First-principles data

vdW-DF2 run on Hf3PtS8, neutral S vacancy (site 1 of 4) in a sheet, 36-atom cell finished: VBM depth below vacuum = 6.26 eV
r²SCAN run on RhAsS in Pca21, (010) surface, 17.3 Å film finished: VBM depth below vacuum = 5.04 eV